Calculated properties

Cu7Al [R-3m], (11-20) surface, 3.9 Å film by DFT-LDA => WF 4.77 eV
Ti2MoAl5 [P4/mmm], Nb substituting for Ti (site 2 of 2), 1 in 8 by DFT-LDA (remark: doubtful: it includes the strain energy of another functional's geometry) => ΔE_sub 0.30 eV
Mo2SeTe3 [C2/m] by vdW-DF-C09 (remark: doubtful) => CBM effective mass 0.55 m_e
tetragonal LaRhP [I41md], Y at the La position, 1-in-10 replacement by r2SCAN meta-GGA => ΔE_sub 0.09 eV
anticotunnite lithium oxide, Fe at the Li position (3-fold site), 1-in-16 replacement by GGA-PBEsol => ΔE_sub 4.56 eV
tetragonal NiCuAl (110) surface [I4mm], thickness t = 8.2 Å by GGA-PBEsol => WF 4.89 eV
Cd3Hg3S5Te [P3m1], neutral Cd-on-Hg antisite (site 1 of 3), 36-atom cell, from the pure elements by r2SCAN meta-GGA => formation energy -1.17 eV
chalcopyrite AgInS2 [I-42d], Cu substituting for Ag, 1 in 8 by PET-OMAD-S (machine-learned potential) => ΔE_sub -0.20 eV
monoclinic Mg2SnGe2O8 [C2/m] by HSE06 hybrid DFT => formation energy -2.05 eV atom⁻¹
rhombohedral CaZnAsH [R-3m] by GGA-PBEsol => Debye temperature from elastic wave velocities 403.5 K
monoclinic Ca4IrZn (001) surface [C2/c], thickness t = 5.5 Å by GGA-PBEsol => surface energy γ 0.48 J m⁻²
tetragonal Nb2WCrC2 [P4mm] by GGA-PBEsol => formation energy -0.42 eV atom⁻¹
hexagonal Th5Pb4 [P63/mcm], Sn at the Pb position (8-fold site), 1-in-16 replacement by r2SCAN meta-GGA => ΔE_sub -0.40 eV
2H-MoTe2 [P63/mmc], Ag substituting for Mo, 1 in 8 by rVV10 (remark: doubtful: the moment doesn't fit the electron count, so bands are partly filled on this k-mesh) => total spin moment per cell 0.778 μ_B, maximum local spin moment 0.603 μ_B
tetragonal SrCuNiP2 (100) surface [I-4m2], thickness t = 12.0 Å by GGA-PBEsol => surface energy γ 1.13 J m⁻²
monoclinic Ga4Al2P3Sb3 [Pm], neutral vacancy on the Sb sublattice (next to 1 Al and 3 Ga), vs. pure elements, 24 atoms/cell by DFT-LDA (remark: doubtful: it includes the strain energy of another functional's geometry) => formation energy 2.78 eV
trigonal Na2MoCl6 [P-31m] by r2SCAN meta-GGA => magnetic moment per atom 0.22 μB per atom
Sc3Pd2 [R-3], Hf substituting for Sc (10-fold site), 1 in 18 by r2SCAN meta-GGA => D(E) averaged from about 0.4 eV below to about 0.4 eV above EF 1.013 states/eV per atom
rhombohedral SrHfSb2 [R-3m] by r2SCAN meta-GGA => average volume per atom 30.1 Å³/atom
Ti2Pd2Ag, (100) surface slab, film thickness ~15 Å, plane indexed on the ordered lattice, Ni replacing the outermost Pd atoms by GGA-PBEsol => WF 4.00 eV
HfNi2Cu [I4/mmm], (100) surface, 5.6 Å film by AM05 => D(E) averaged from about 0.2 eV below to about 0.2 eV above EF 0.912 states/eV per atom
NiMoF6 [R-3], neutral H interstitial, 32-atom cell by r2SCAN+rVV10 (remark: doubtful: the result may have an error that comes from the set-up or the analysis) => maximum local spin moment 1.725 μ_B
orthorhombic Rb2Mn3Se4 [Ibam], neutral Rb interstitial, vs. pure elements, 36 atoms/cell by optB88-vdW (remark: not the ground state; doubtful: it includes the strain energy of another functional's geometry) => formation energy 0.41 eV
orthorhombic Hf3VN [Cmcm] by PBEsol+DMFT => highest long-lived on-site d-electron moment in the paramagnetic (PM) phase 1.093 μ_B, maximum instantaneous local moment of a d shell 2.168 μ_B, quasiparticle mass renormalisation 1.621